DFT results

rev-vdW-DF2 predicts that the band of the antisymmetric N-C stretch of CH3 bonded to N (mixed with the rock of CH3 bonded to N; one mode per cell) at the reacting site before the step O-H* + O-Hf(C5H5)(NMe2)2* → (O)2Hf(C5H5)(NMe2)* + HNMe2 (earlier: HfCp(NMe2)3 binds at O-H and loses NMe2 as HNMe2) on amorphous SiO₂ with 4.1 OH/nm² (cell area 1.5 nm²) (remark: not checked against measurements; one small patch, and a learned potential made the glass) has an infrared band strength per cell for out-of-plane polarisation of 0.8 km/mol.
GGA-PBEsol gives the band of the umbrella of SiH3 bonded to Ge (one mode per cell) at the reacting site before the step SiH3* → SiH* + H2(g) (at two bonded surface atoms (Ge-SiH3 and Ge-H)) on otherwise hydrogen-covered silicon (110) face (cell area 1.3 nm²) (remark: not checked against measurements; rough, from few k-points) a per-cell infrared absorption intensity summed over x and y in the surface plane of 170 km/mol.
r2SCAN+rVV10 predicts that the band of the antisymmetric Si-C stretch of CH3 bonded to Si (mixed with the rock of CH3 bonded to Si; 2 modes per cell) at the reacting site after the step O-H* + SiMe3(NMe2) → O-SiMe3* + HNMe2 on amorphous Al2O3 with 7.2 OH per nm² (1.1 nm² cell) (remark: not checked against measurements; one small patch, and a learned potential made the glass; the product may have lower forms) has an infrared band strength per cell for out-of-plane polarisation of 1.7 km/mol.
r2SCAN+rVV10 predicts that the band of the scissor of NH2 bonded to Si (3 modes per cell) at the reacting site after the step N-H* + Hf(NEtMe)4 → N-Hf(NEtMe)3* + HNEtMe on β-Si3N4(0001) with 6.0 NH2 and 6.0 NH per nm² (1.5 nm² cell) (remark: not checked against measurements; the product may have lower forms) has an infrared band strength per cell for out-of-plane polarisation of 55 km/mol.